First-principles data

[transition-state theory on r2SCAN+rVV10] amorphous WO3 with 4.1 OH per nm² (a model of tungsten's native oxide), carrying the product of O-H* + RuCp2 → O-Ru(C5H5)* + CpH, reaction Ru(C5H5)* + H2 → RuH* + CpH, 1.46 nm² slab cell, gas phase at 10 Pa (remark: not checked against measurements; one patch of a glass that a learned potential made; the precursor's own reaction is doubtful; the product can fall back, so it assumes a further step that takes 1 s; with estimated vibrations): log10 of the net rate per site in s⁻¹, ignoring competing reactions (150 °C) = -13.0, log10 of the net rate per site in s⁻¹, ignoring competing reactions (250 °C) = -12.7, log10 of the net rate per site in s⁻¹, ignoring competing reactions (350 °C) = -12.5, log10 of the net rate per site in s⁻¹, ignoring competing reactions (450 °C) = -12.4
[transition-state theory on optB88-vdW//r2SCAN+rVV10] bare W(110), reaction [C4H9S]* + SiH3(NiPr2) → NiPr2* + [C4H9S]SiH3 (SiH3(NiPr2) = (diisopropylamino)silane) at a full inhibitor layer of butanethiol (bound by BuSH → C4H9S* + ½ H2; 6.1 per nm²), 1.48 nm² cell, gas at 10 Pa (remark: not checked against measurements; from a constrained structure, not a true saddle; the final products' energy is unknown; with estimated vibrations): log10 of the net rate per site in s⁻¹, ignoring competing reactions (150 °C) = -94.9, log10 of the net rate per site in s⁻¹, ignoring competing reactions (250 °C) = -77.1, log10 of the net rate per site in s⁻¹, ignoring competing reactions (350 °C) = -65.0
[transition-state theory on optB88-vdW//r2SCAN+rVV10] amorphous SiO2 with 4.1 OH per nm², reaction O-H* + HfCl4 → O-HfCl3* + HCl at a full inhibitor layer of benzoic acid (bound by PhCOOH + OH* → C7H5O2* + H2O; 3.4 per nm²), less one molecule per cell,, 1.45 nm² cell, gas at 10 Pa (remark: not checked against measurements; one patch of a glass that a learned potential made; the slab has a lower form; with estimated vibrations): log10 of the net rate per site in s⁻¹, ignoring competing reactions (150 °C) = 0.3, log10 of the net rate per site in s⁻¹, ignoring competing reactions (250 °C) = 2.6, log10 of the net rate per site in s⁻¹, ignoring competing reactions (350 °C) = 2.8
[transition-state theory on r2SCAN+rVV10] a-HfO2 surface covered with fluorine at 6.7 atoms/nm², reaction MoCl5 → MoCl4* + Cl* at a full inhibitor layer of butanethiol (bound by BuSH + F* → C4H9S* + HF; 4.2 per nm²), less one molecule per cell,, 1.19 nm² slab cell, gas phase at 10 Pa (remark: not checked against measurements; in the adsorbed product the ligand only bridges to the surface; one patch of a glass that a learned potential made; the product can fall back, so it assumes a further step that takes 1 s; the slab has a lower form; with estimated vibrations): log10 of the net rate per site in s⁻¹, ignoring competing reactions (250 °C) = -10.8, log10 of the net rate per site in s⁻¹, ignoring competing reactions (400 °C) = -11.4, log10 of the net rate per site in s⁻¹, ignoring competing reactions (550 °C) = -11.8
[transition-state theory on r2SCAN+rVV10] clean (100) surface of TiN, reaction [C12H28NSi]* + Ru(EtCp)2 → EtCp* + [C12H28NSi]Ru(EtCp)* (Ru(EtCp)2 = bis(ethylcyclopentadienyl)ruthenium) at a full inhibitor layer of (dimethylamino)dimethyl(octyl)silane (bound by SiMe2(nOct)(NMe2) → SiC12H28N* + ½ H2; 1.1 per nm²), less one molecule per cell,, 1.78 nm² slab cell, gas phase at 10 Pa (remark: not checked against measurements; from a constrained structure, not a true saddle; its electronic state is in doubt; the final products' energy is unknown; with estimated vibrations): log10 of the net rate per site in s⁻¹, ignoring competing reactions (150 °C) = -49.8, log10 of the net rate per site in s⁻¹, ignoring competing reactions (250 °C) = -40.3, log10 of the net rate per site in s⁻¹, ignoring competing reactions (350 °C) = -33.9
[transition-state theory on optB88-vdW//r2SCAN+rVV10] Co native oxide surface model: wurtzite CoO(0001), 5.7 OH/nm², all bridging, reaction O-H* + Hf(NMe2)4 → O-Hf(NMe2)3* + HNMe2 (Hf(NMe2)4 = tetrakis(dimethylamido)hafnium) at a full inhibitor layer of bis(dimethylamino)dimethylsilane (bound by SiMe2(NMe2)2 + H* → SiC4H12N* + C2H7N; 2.8 per nm²), 1.40 nm² slab cell, gas phase at 10 Pa (remark: not checked against measurements; from a constrained structure, not a true saddle; the final products' energy is unknown; this method nearly closes the oxide's gap; with estimated vibrations): log10 of the net rate per site in s⁻¹, ignoring competing reactions (150 °C) = -66.4, log10 of the net rate per site in s⁻¹, ignoring competing reactions (250 °C) = -54.8, log10 of the net rate per site in s⁻¹, ignoring competing reactions (350 °C) = -46.8
[transition-state theory on optB88-vdW//r2SCAN+rVV10] clean Cu(111) surface, reaction [C6H5S]* + HfCl4 → Cl* + [C6H5S]HfCl3 at a full inhibitor layer of benzenethiol (bound by PhSH → C6H5S* + ½ H2; 5.4 per nm²), 1.48 nm² slab cell, gas phase at 10 Pa (remark: not checked against measurements; from a constrained structure, not a true saddle; the top may be a constrained point on the way into the layer; with estimated vibrations): log10 of the net rate per site in s⁻¹, ignoring competing reactions (150 °C) = -8.7, log10 of the net rate per site in s⁻¹, ignoring competing reactions (250 °C) = -7.0, log10 of the net rate per site in s⁻¹, ignoring competing reactions (350 °C) = -5.9
[transition-state theory on rev-vdW-DF2//r2SCAN+rVV10] amorphous TiO2 (4.1 OH nm⁻²) after the ligand exchange O-H* + RuCpEt(CO)2 → O-Ru(C5H5)(CO)2* + C2H6, reaction Ru(C5H5)(CO)2* + H2 → RuH(C5H5)(CO)2* + H* (with that H on an atom that held the fragment), 1.46 nm² slab cell, gas phase at 10 Pa (remark: not checked against measurements; a by-product's leaving isn't counted; a product has no bond to the surface, and might desorb; one patch of a glass that a learned potential made; other bonds change too; the product can fall back, so it assumes a further step that takes 1 s): log10 of the net rate per site in s⁻¹, ignoring competing reactions (150 °C) = -11.6, log10 of the net rate per site in s⁻¹, ignoring competing reactions (250 °C) = -8.7, log10 of the net rate per site in s⁻¹, ignoring competing reactions (350 °C) = -7.2, log10 of the net rate per site in s⁻¹, ignoring competing reactions (450 °C) = -7.4
[transition-state theory on r2SCAN+rVV10] clean Ru(0001) surface, reaction [C3H4F3S]* + Ru(EtCp)2 → EtCp* + [C3H4F3S]Ru(EtCp) (Ru(EtCp)2 = bis(ethylcyclopentadienyl)ruthenium) at a full inhibitor layer of CF3C2H4SH (bound by CF3C2H4SH → C3H4SF3* + ½ H2; 5.7 per nm²), less one molecule per cell,, 1.57 nm² slab cell, gas phase at 10 Pa (remark: not checked against measurements; an inhibitor lifts off the surface, over an unknown barrier; from a constrained structure, not a true saddle; includes a rearrangement of the surface; the final products' energy is unknown; the reference layer relaxed to a lower form; the top may be a constrained point on the way into the layer; with estimated vibrations): log10 of the net rate per site in s⁻¹, ignoring competing reactions (150 °C) = -40.1, log10 of the net rate per site in s⁻¹, ignoring competing reactions (250 °C) = -32.8, log10 of the net rate per site in s⁻¹, ignoring competing reactions (350 °C) = -27.7
[transition-state theory on ωB97M-V//r2SCAN+rVV10] hydroxylated monoclinic ZrO2(-111), with 4.5 bridging OH per nm², carrying the product of Ru(chd)(CO)3 → Ru(chd)(CO)2* + CO, reaction Ru(chd)(CO)2* + H2 → Ru(chd)(CO)(H2)* + CO, 1.33 nm² slab cell, gas phase at 10 Pa (remark: not checked against measurements): log10 of the net rate per site in s⁻¹, ignoring competing reactions (150 °C) = -9.2, log10 of the net rate per site in s⁻¹, ignoring competing reactions (250 °C) = -6.6, log10 of the net rate per site in s⁻¹, ignoring competing reactions (350 °C) = -4.9, log10 of the net rate per site in s⁻¹, ignoring competing reactions (450 °C) = -3.6
[transition-state theory on optB88-vdW//r2SCAN+rVV10] amorphous Si3N4 with 4.3 NH2 and 4.3 NH per nm², reaction N-H* + MoCl5 → N-MoCl4* + HCl at a full inhibitor layer of phenol (bound by phenol → C6H5O* + H*; 1.7 per nm²), 1.16 nm² cell, gas at 10 Pa (remark: not checked against measurements; its edge-sharing tetrahedra may be unusually reactive; one patch of a glass that a learned potential made; the slab has a lower form; with estimated vibrations): log10 of the net rate per site in s⁻¹, ignoring competing reactions (250 °C) = 3.3, log10 of the net rate per site in s⁻¹, ignoring competing reactions (400 °C) = 3.0, log10 of the net rate per site in s⁻¹, ignoring competing reactions (550 °C) = 2.1
[transition-state theory on r2SCAN+rVV10] a-MoO3 with 4.1 OH/nm² (Mo native oxide model), reaction Ru(EtCp)2 → C14H17Ru* + H* (by C-H scission; Ru(EtCp)2 = bis(ethylcyclopentadienyl)ruthenium) at a full inhibitor layer of butylphosphonic acid (bound by BuPO3H2 + OH* → PC4H10O3* + H2O; 3.4 per nm²), 1.46 nm² slab cell, gas phase at 10 Pa (remark: not checked against measurements; a structure isn't fully relaxed; from a constrained structure, not a true saddle; one patch of a glass that a learned potential made; the product can fall back, so it assumes a further step that takes 1 s; with estimated vibrations): log10 of the net rate per site in s⁻¹, ignoring competing reactions (150 °C) = -21.1, log10 of the net rate per site in s⁻¹, ignoring competing reactions (250 °C) = -17.3
[transition-state theory on HSE06-D3(BJ)//r2SCAN+rVV10] Si0.5Ge0.5(100) with OH on each dimer's Si and H on its Ge, on alternate sides of the row, reaction O-[C3H9Si]* + HfCl4 → O-HfCl3* + [C3H9Si]Cl at a full inhibitor layer of (dimethylamino)trimethylsilane (bound by SiMe3(NMe2) + H* → SiC3H9* + C2H7N; 3.3 per nm²), 1.22 nm² slab cell, gas phase at 10 Pa (remark: not checked against measurements; a higher saddle may lie on the way; one random arrangement of the alloy; with estimated vibrations): log10 of the net rate per site in s⁻¹, ignoring competing reactions (150 °C) = -26.4, log10 of the net rate per site in s⁻¹, ignoring competing reactions (250 °C) = -21.5, log10 of the net rate per site in s⁻¹, ignoring competing reactions (350 °C) = -18.1
[transition-state theory on HSE06-D3(BJ)//r2SCAN+rVV10] amorphous Ta2O5 with 4.7 OH/nm², reaction Mo(MeCp)(CO)2(NO) → Mo(CO)2(NO)* + MeCp* (Mo(MeCp)(CO)2(NO) = dicarbonyl(methylcyclopentadienyl)(nitrosyl)molybdenum), 1.27 nm² slab cell, gas phase at 10 Pa (remark: r2SCAN+rVV10 missed its lab check on sticking probabilities; one patch of a glass that a learned potential made; the product can fall back, so it assumes a further step that takes 1 s; the saddle may be that of another motion; the slab has a lower form; with estimated vibrations): log10 of the net rate per site in s⁻¹, ignoring competing reactions (150 °C) = -10.9, log10 of the net rate per site in s⁻¹, ignoring competing reactions (250 °C) = -9.9, log10 of the net rate per site in s⁻¹, ignoring competing reactions (350 °C) = -10.6, log10 of the net rate per site in s⁻¹, ignoring competing reactions (450 °C) = -11.2
[transition-state theory on optB88-vdW//r2SCAN+rVV10] clean Ir(111) surface, reaction HfCl4 → HfCl3* + Cl* at a full inhibitor layer of aniline (bound by aniline → aniline*; 1.3 per nm²), 1.59 nm² slab cell, gas phase at 10 Pa (remark: not checked against measurements; the product can fall back, so it assumes a further step that takes 1 s; with estimated vibrations): log10 of the net rate per site in s⁻¹, ignoring competing reactions (150 °C) = 1.2, log10 of the net rate per site in s⁻¹, ignoring competing reactions (250 °C) = 1.1, log10 of the net rate per site in s⁻¹, ignoring competing reactions (350 °C) = 1.1
[transition-state theory on optB88-vdW//r2SCAN+rVV10] amorphous Al2O3 with 7.2 OH/nm², reaction [C6H5N]H* + InCp → [C6H5N]In* + CpH (InCp = (cyclopentadienyl)indium) at a full inhibitor layer of aniline (bound by aniline + OH* → C6H6N* + H2O; 4.5 per nm²), less one molecule per cell,, 1.11 nm² slab cell, gas phase at 10 Pa (remark: not checked against measurements; one patch of a glass that a learned potential made; the slab has a lower form; with estimated vibrations): log10 of the net rate per site in s⁻¹, ignoring competing reactions (150 °C) = -8.6, log10 of the net rate per site in s⁻¹, ignoring competing reactions (250 °C) = -6.9, log10 of the net rate per site in s⁻¹, ignoring competing reactions (350 °C) = -5.7